Ca4PNbS8 (C2/m)
functional: DFT (PBE)
mean distance from the P site to its 6 nearest neighbours: 2.424 Å

Y2Sc3InP6 (Cm)
functional: DFT (PBE)
mean distance from the P site to its 6 nearest neighbours: 2.744 Å

monoclinic Lu3In2P5 (lutetium indium phosphide) (C2/m)
functional: DFT-LDA
mean distance from the P site to its 6 nearest neighbours: 2.723 Å

TaNb3P4 (C2/m)
functional: r2SCAN meta-GGA
mean distance from the P site to its 6 nearest neighbours: 2.546 Å